rev-vdW-DF2 predicts that the reaction HCHO* → CH2* + O* on Mo(110) precovered with 2.3 (EtCp) per nm² (1.75 nm² cell) (remark: not checked against measurements) has an energy of reaction with all species adsorbed separately of -1.51 eV. PBE0-D3(BJ) on r²SCAN+rVV10 geometries predicts that the reaction Si-Si + H2 → Si-H + H-Si of one molecule with one Si-Si bond in Si-rich a-SiN:H with 13 at.% H (Si52N56H16 model) (at one 2.37 Å bond picked as typical, with the attacked Si bonded to 2 N and 2 Si, and the leaving Si to 1 H, 2 N and 1 Si at angles of 100°, 114° and 119° to the bond) (remark: the same calculation in r2SCAN+rVV10 missed its lab check on reaction energies; the glass is a bond-switching model) has an E(product) − E(empty glass) − E(free molecule) of 0.57 eV. RPBE//r²SCAN+rVV10 predicts that the etch step *GeCl + HCl(g) → *GeCl-Cl + H (on 1 O) (HCl splitting its H-Cl bond; once the site has reacted with 1 HCl) on adsorbate-free rutile GeO2(110) (1.07 nm² cell) (remark: not checked against measurements; other bonds change too; sensitive to the slab's thickness) has a reaction energy from separated reactants to product of -0.51 eV. optB88-vdW//rev-vdW-DF2 predicts that the reaction Al(acac)I2* → AlI2* + acac* on Al/Cu-terminated θ-CuAl2(101) (acac: acetylacetonate) (remark: this method puts whole depositions too far uphill) has an energy of reaction with all species adsorbed separately of 0.15 eV. HSE06-D3(BJ)//r²SCAN+rVV10 gives the etch step F2(g) → F (on a further Si and a further Si) + F (on the site's neighbour Si), with the surface's Si-Si parted (the first reaction of F2 near the Si-Si dimer bond of (*Si)2(*SiH)SiH; biaxially strained by -2%) on Si(100)-(2×1):H with one H per dimer atom (1.14 nm² cell) (remark: not checked against measurements) a reaction energy from separated reactants to product of -5.65 eV. r²SCAN on r²SCAN+rVV10 geometries gives the reaction Nb-O + H2 → Nb-H + H-O of one molecule with one Nb-O bond in amorphous phase of Nb2O5 (at one 1.88 Å bond picked for a low transition state and for a low product, with the attacked Nb bonded to 5 O, and the leaving O to 2 Nb at an angle of 99° to the bond) (remark: the same calculation in r2SCAN+rVV10 missed its lab check on reaction energies; a learned potential made the glass; other bonds change too; the search is unsure in glasses with a metal; reducing the cations instead may be far more favourable; the attacked bond doesn't fully break) an E(product) − E(empty glass) − E(free molecule) of -0.23 eV. RPBE//rev-vdW-DF2 predicts that the decomposition of surface-bound CHCCHCHCCH to surface-bound CHCCHCHCC and hydrogen adatom on Rh(100) (remark: not checked against measurements) has an energy of reaction with all species adsorbed separately of 0.12 eV. RPBE//r²SCAN+rVV10 gives the reaction O-H* + O-Zr(OH)3* → (O)2Zr(OH)2* + H2O (condensation; following O-H* + ZrCl4 → O-ZrCl3* + HCl and then O-ZrCl3* + H2O → O-ZrCl2(OH)* + HCl and then O-ZrCl2(OH)* + H2O → O-ZrCl(OH)2* + HCl and then O-ZrCl(OH)2* + H2O → O-Zr(OH)3* + HCl; the grafted Zr is bonded to two O and one OH of the surface) on hydroxylated m-HfO2(-111) with 2.3 terminal and 2.3 bridging OH groups per nm² (1.31 nm² cell) (remark: not checked against measurements) a reaction energy to the separated products of 1.68 eV, a reaction energy to the separated products at the best site found of 0.88 eV, a ΔE_rxn (adsorbed products, before desorption) of 0.87 eV and an energy required to desorb the gaseous product of 0.81 eV. RPBE//rev-vdW-DF2 predicts that the reaction HF* → F* + H* on Al-terminated D023-ZrAl3(110) (remark: not checked against measurements) has an energy of reaction with all species adsorbed separately of -1.72 eV. rev-vdW-DF2//r²SCAN+rVV10 predicts that the reaction OMe* → O* + CH3* (ligand's decomposition on a metal; following MeOH → OMe* + H) on Co(0001) clean surface (0.84 nm² cell) (remark: not checked against measurements) has a reaction energy, E(products) − E(reactants) of -0.31 eV. rev-vdW-DF2 on r²SCAN+rVV10 geometries gives the reaction Si-O + H2 → Si-H + H-O of one molecule with one Si-O bond in amorphous phase of Si4O5N2 (at one 1.65 Å bond picked as typical, with the attacked Si bonded to 2 O and 2 N, and the leaving O to 2 Si at an angle of 139° to the bond) (remark: the same calculation in r2SCAN+rVV10 missed its lab check on reaction energies; a learned potential made the glass) an E(product) − E(empty glass) − E(free molecule) of 1.94 eV. optB88-vdW//rev-vdW-DF2 predicts that chlorine transfer from adsorbed Al(N(CH3)2)Cl to the Al-terminated NiAl(100) surface leaving adsorbed Al(N(CH3)2) (remark: this method puts whole depositions too far uphill) has an energy of reaction with all species adsorbed separately of 0.01 eV. r²SCAN on r²SCAN+rVV10 geometries predicts that the reaction B-N + HCl → B-Cl + H-N of one molecule with one B-N bond in amorphous sp²-bonded BN (at one 1.46 Å bond picked as typical, with the attacked B bonded to 3 N, and the leaving N to 3 B at angles of 121° and 129° to the bond) (remark: the same calculation in r2SCAN+rVV10 missed its lab check on reaction energies; the glass is a bond-switching model; the molecule splits at another bond first) has an E(product) − E(empty glass) − E(free molecule) of 0.41 eV. optB88-vdW//rev-vdW-DF2 gives the reaction HCHO* → HCO* + H* on Ru(0001) precovered with 3.1 Me-amd per nm² (1.59 nm² cell, Me-amd: N,N'-dimethylacetamidinate) (remark: not checked against measurements; an adsorbed state may be short-lived) an energy of reaction with all species adsorbed separately of -0.32 eV. r²SCAN+rVV10 gives the reaction Si-CH3 + HBr → Si-Br + CH4 of one molecule with one Si-CH3 bond in amorphous porous organosilicate (SiCOH) with a 2:3 molar ratio of methyl groups to silicon (Si27C18O45H54 structural model) (at one 1.84 Å bond picked for a low product, with the attacked Si bonded to 3 O and 1 C, and the leaving C to 3 H and 1 Si at angles of 110°, 111° and 111° to the bond) (remark: this method missed its lab check on reaction energies; the glass is a bond-switching model) an E(reacted glass) + E(gas-phase by-product) − E(pristine glass) − E(gas-phase reactant) of -1.05 eV. rev-vdW-DF2 on r²SCAN+rVV10 geometries gives the reaction La-O + HCl → La-Cl + H-O of one molecule with one La-O bond in amorphous phase of La2Si2O7 (mean over 3 typical bonds) (remark: the same calculation in r2SCAN+rVV10 missed its lab check on reaction energies; a learned potential made the glass; the search is unsure in glasses with a metal; at some sites the attacked bond doesn't fully break; at some sites it includes a lasting rearrangement of the glass) an E(product) − E(empty glass) − E(free molecule) of 0.06 eV.